Computed values

According to PET-OMat-S (machine-learned potential), the (110) surface of HgMgS2 [P4/mmm] (5.3 Å film) has a surface energy of 0.22 J/m2.
According to revPBE, the (11-20) surface of CuPt-ordered In2PAs [R3m] (8.4 Å film) (remark: doubtful: it includes the strain energy of another functional's geometry) has a surface energy of 0.39 J/m2.
At the PET-OMAD-S (machine-learned potential) level, the (0001) surface of hexagonal Na3Bi [P63/mmc] (4.8 Å film) shows a surface energy of 0.26 J/m2.
According to DFT-PBEsol, the (010) surface of WMo [Imma] (4.4 Å film) has a surface energy of 3.22 J/m2.
According to DFT-PBE, a PdCoGe₂(100) slab [Pmn2₁] (6.8 Å slab) (remark: doubtful: it includes the strain energy of another functional's geometry) has a surface energy of 1.39 J/m2.
At the DFT (r2SCAN) level, an orthorhombic PtSi(100) slab [Pnma] (13.9 Å slab) shows a surface energy of 1.59 J/m2.
According to SevenNet-0 (machine-learned potential), an Al₃Cu(11-20) slab [R-3m] (8.5 Å slab) has a surface energy of 0.79 J/m2.
According to BLYP, a (100)-oriented surface of lautite (CuAsS) (11.3 Å slab) (remark: doubtful: it includes the strain energy of another functional's geometry) has a surface energy of 0.22 J/m2.
According to DFT (r2SCAN), a NiPtV(110) slab [Pmmm] (6.4 Å slab) (remark: doubtful: it includes the strain energy of another functional's geometry) has a surface energy of 2.19 J/m2.
According to DFT-PBE, a SnSeS(110) slab [Imma] (13.5 Å slab) has a surface energy of 0.24 J/m2.
According to DFT-PBEsol, the (010) surface of Cs2AuCuO2 [C2/m] (8.7 Å film) has a surface energy of 0.23 J/m2.
According to SevenNet-l3i5 (machine-learned potential), a K₂S₃(100) slab [Cmc2₁] (10.7 Å slab) has a surface energy of 0.19 J/m2.
According to DFT-PBEsol, a WGe₂(100) slab [I4/mmm] (11.6 Å slab) has a surface energy of 2.19 J/m2.
According to MEAM (force field), the (311) surface of CoCu2 [Fm-3m] (4.9 Å film) has a surface energy of 0.47 J/m2.
At the DFT-PBE level, an ordered In₀.₄Ga₀.₂Al₀.₄P(11-20) slab [R3m] (4.0 Å slab) shows a surface energy of 0.54 J/m2.
According to DFT (LDA), a chalcopyrite GaCuSe₂(110) slab (5.9 Å slab) (remark: doubtful: it includes the strain energy of another functional's geometry) has a surface energy of 0.55 J/m2.
According to r²SCAN+rVV10, a CdPd₂La₂(101) slab [P4/mbm] (5.3 Å slab) (remark: doubtful: it includes the strain energy of another functional's geometry) has a surface energy of 1.26 J/m2.
At the DFT-PBE level, an AlAgLi₂(110) slab [F-43m] (4.4 Å slab) (remark: doubtful: it includes the strain energy of another functional's geometry) shows a surface energy of 0.80 J/m2.
According to PET-OMat-S (machine-learned potential), a D0a Ni₃Nb(100) slab (8.4 Å slab) has a surface energy of 2.21 J/m2.
According to MEAM (force field), a Fe₃Mn(11-20) slab [P-6m2] (6.1 Å slab) has a surface energy of 2.16 J/m2.
At the DFT-PBEsol level, a CuZrSiAs(100) slab [P4/nmm] (3.6 Å slab) shows a surface energy of 1.66 J/m2.
According to DFT-PBE, a layered CoLiO₂(11-20) slab [R-3m] (5.7 Å slab) has a surface energy of 2.02 J/m2.
According to PET-OMat-S (machine-learned potential), a B2 AlCo(110) slab (10.1 Å slab) has a surface energy of 2.08 J/m2.
At the MACE-MPA-0 (machine-learned potential) level, the (100) surface of TiVO4 [P-421m] (4.6 Å film) shows a surface energy of 0.67 J/m2.
At the WC level, the (010) surface of WIrO4 [Cmmm] (10.1 Å film) (remark: doubtful: it includes the strain energy of another functional's geometry) shows a surface energy of 1.14 J/m2.
At the DFT-PBE level, an ordered PdSi₀.₅Ge₀.₅(010) slab [Pmc2₁] (6.2 Å slab) (remark: doubtful: it includes the strain energy of another functional's geometry) shows a surface energy of 1.37 J/m2.
According to DFT (LDA), a NbBiLi₂O₆(11-20) slab [R-3] (5.1 Å slab) has a surface energy of 1.12 J/m2.
At the DFT-PBE level, a Nb₂Al(11-20) slab [P6₃/mmc] (7.0 Å slab) (remark: doubtful: it includes the strain energy of another functional's geometry) shows a surface energy of 2.09 J/m2.
According to PBE+D3(BJ), the (101) surface of NaGaSe2 [I4/mcm] (4.9 Å film) (remark: doubtful: it includes the strain energy of another functional's geometry) has a surface energy of 0.36 J/m2.
At the DFT (LDA) level, a CuH₂(100) slab [P4₂/mnm] (6.3 Å slab) shows a surface energy of 0.25 J/m2.
According to SevenNet-0+D3(BJ) (machine-learned potential), an ordered Mg₀.₅Zn₀.₅O(101) slab [I4₁/amd] (7.7 Å slab) has a surface energy of 1.65 J/m2.
According to SevenNet-l3i5 (machine-learned potential), a BaGe₃(10-11) slab [P6₃/mmc] (3.8 Å slab) has a surface energy of 0.19 J/m2.